We ran binary-encounter-Bethe (BEB) theory on G0W0 levels//ωB97X-D3(BJ) on gaseous NbFCl2 (name: dichlorofluoroniobium) (remark: not checked against measurements) and found that its total electron-impact ionization cross section at 10 eV is 0.194 Å², its total electron-impact ionization cross section at 12 eV is 0.503 Å², its total electron-impact ionization cross section at 15 eV is 2.12 Å², its total electron-impact ionization cross section at 20 eV is 5.11 Å², its total electron-impact ionization cross section at 30 eV is 9.03 Å² and its total electron-impact ionization cross section at 50 eV is 12.1 Å². We ran binary-encounter-Bethe (BEB) theory on G0W0 levels//ωB97X-D3(BJ) on gaseous PdCl2(cod) (name: dichloro(1,5-cyclooctadiene)palladium) (remark: not checked against measurements) and found that its total electron-impact ionization cross section at 10 eV is 0.377 Å², its total electron-impact ionization cross section at 12 eV is 2.19 Å², its total electron-impact ionization cross section at 15 eV is 6.25 Å², its total electron-impact ionization cross section at 20 eV is 13.5 Å², its total electron-impact ionization cross section at 30 eV is 24.0 Å² and its total electron-impact ionization cross section at 50 eV is 32.4 Å². When gaseous GaMe3(PH3) (name: trimethyl(phosphine)gallium) is calculated with binary-encounter-Bethe (BEB) theory on G0W0 levels//ωB97X-D3(BJ) (remark: not checked against measurements), the total electron-impact ionization cross section at 10 eV is 0.227 Å², the total electron-impact ionization cross section at 12 eV is 1.02 Å², the total electron-impact ionization cross section at 15 eV is 3.06 Å², the total electron-impact ionization cross section at 20 eV is 7.55 Å², the total electron-impact ionization cross section at 30 eV is 13.5 Å² and the total electron-impact ionization cross section at 50 eV is 17.9 Å². We ran binary-encounter-Bethe (BEB) theory on G0W0 levels//ωB97X-D3(BJ) on gaseous Nb(SH)5 (name: pentakis(sulfanyl)niobium) (remark: not checked against measurements) and found that its total electron-impact ionization cross section at 10 eV is 0.215 Å², its total electron-impact ionization cross section at 12 eV is 2.28 Å², its total electron-impact ionization cross section at 15 eV is 6.67 Å², its total electron-impact ionization cross section at 20 eV is 13.5 Å², its total electron-impact ionization cross section at 30 eV is 21.6 Å² and its total electron-impact ionization cross section at 50 eV is 26.7 Å². We ran binary-encounter-Bethe (BEB) theory on G0W0 levels//ωB97X-D3(BJ) on gaseous AlMe2(NHtBu) (name: (tert-butylamido)dimethylaluminium) (remark: not checked against measurements) and found that its total electron-impact ionization cross section at 10 eV is 0.180 Å², its total electron-impact ionization cross section at 12 eV is 0.895 Å², its total electron-impact ionization cross section at 15 eV is 3.40 Å², its total electron-impact ionization cross section at 20 eV is 9.11 Å², its total electron-impact ionization cross section at 30 eV is 17.0 Å² and its total electron-impact ionization cross section at 50 eV is 23.1 Å². We ran binary-encounter-Bethe (BEB) theory on Hartree-Fock orbitals with an ωB97M-V threshold on gaseous Sc(vinyl)3 (name: trivinylscandium) (remark: not checked against measurements) and found that its total electron-impact ionization cross section at 10 eV is 0.317 Å², its total electron-impact ionization cross section at 12 eV is 1.75 Å², its total electron-impact ionization cross section at 15 eV is 4.11 Å², its total electron-impact ionization cross section at 20 eV is 8.03 Å², its total electron-impact ionization cross section at 30 eV is 13.6 Å² and its total electron-impact ionization cross section at 50 eV is 17.9 Å². We ran binary-encounter-Bethe (BEB) theory on G0W0 levels//ωB97X-D3(BJ) on gaseous Hf(OMe)4(OH2) (name: aquatetramethoxohafnium) (remark: not checked against measurements) and found that its total electron-impact ionization cross section at 10 eV is 0.0187 Å², its total electron-impact ionization cross section at 12 eV is 1.14 Å², its total electron-impact ionization cross section at 15 eV is 3.33 Å², its total electron-impact ionization cross section at 20 eV is 8.97 Å², its total electron-impact ionization cross section at 30 eV is 17.3 Å² and its total electron-impact ionization cross section at 50 eV is 24.7 Å². When gaseous AsMe2(OiPr) (name: isopropoxydimethylarsine) is calculated with binary-encounter-Bethe (BEB) theory on Hartree-Fock orbitals with an ωB97M-V threshold (remark: not checked against measurements), the total electron-impact ionization cross section at 10 eV is 0.285 Å², the total electron-impact ionization cross section at 12 eV is 0.803 Å², the total electron-impact ionization cross section at 15 eV is 2.22 Å², the total electron-impact ionization cross section at 20 eV is 6.29 Å², the total electron-impact ionization cross section at 30 eV is 12.5 Å² and the total electron-impact ionization cross section at 50 eV is 17.7 Å². We ran binary-encounter-Bethe (BEB) theory on G0W0 levels//ωB97X-D3(BJ) on gaseous TaCl4(NC4H8) (name: tetrachloro(pyrrolidino)tantalum) (remark: not checked against measurements) and found that its total electron-impact ionization cross section at 10 eV is 0.0181 Å², its total electron-impact ionization cross section at 12 eV is 0.745 Å², its total electron-impact ionization cross section at 15 eV is 4.51 Å², its total electron-impact ionization cross section at 20 eV is 11.9 Å², its total electron-impact ionization cross section at 30 eV is 21.9 Å² and its total electron-impact ionization cross section at 50 eV is 29.8 Å². We ran binary-encounter-Bethe (BEB) theory on G0W0 levels//ωB97X-D3(BJ) on gaseous Cu(acac)(N2) (name: (acetylacetonato)(dinitrogen)copper) (remark: not checked against measurements) and found that its total electron-impact ionization cross section at 10 eV is 0.461 Å², its total electron-impact ionization cross section at 12 eV is 1.28 Å², its total electron-impact ionization cross section at 15 eV is 3.03 Å², its total electron-impact ionization cross section at 20 eV is 7.25 Å², its total electron-impact ionization cross section at 30 eV is 14.0 Å² and its total electron-impact ionization cross section at 50 eV is 20.4 Å². When gaseous ScH(OMe)2 (name: hydridodimethoxoscandium) is calculated with binary-encounter-Bethe (BEB) theory on G0W0 levels//ωB97X-D3(BJ) (remark: not checked against measurements), the total electron-impact ionization cross section at 10 eV is 0.112 Å², the total electron-impact ionization cross section at 12 eV is 0.933 Å², the total electron-impact ionization cross section at 15 eV is 2.44 Å², the total electron-impact ionization cross section at 20 eV is 5.50 Å², the total electron-impact ionization cross section at 30 eV is 9.71 Å² and the total electron-impact ionization cross section at 50 eV is 13.3 Å². We ran binary-encounter-Bethe (BEB) theory on G0W0 levels//ωB97X-D3(BJ) on gaseous RhF(NH2) (name: amidofluororhodium) (remark: not checked against measurements; a ground state's spin is unsure) and found that its total electron-impact ionization cross section at 10 eV is 0.0659 Å², its total electron-impact ionization cross section at 12 eV is 0.578 Å², its total electron-impact ionization cross section at 15 eV is 1.72 Å², its total electron-impact ionization cross section at 20 eV is 3.81 Å², its total electron-impact ionization cross section at 30 eV is 6.70 Å² and its total electron-impact ionization cross section at 50 eV is 9.25 Å².